Calculated properties

| formula | theory | barrier height for holes going from YN to ZrO2 [eV] | barrier height for electrons going from ZrO2 to YN [eV] |
|---|---|---|---|
| Fm-3m YN(100) on P42/nmc ZrO2(001) | r²SCAN+rVV10 with HSE06 band edges | 2.50 | -2.13 |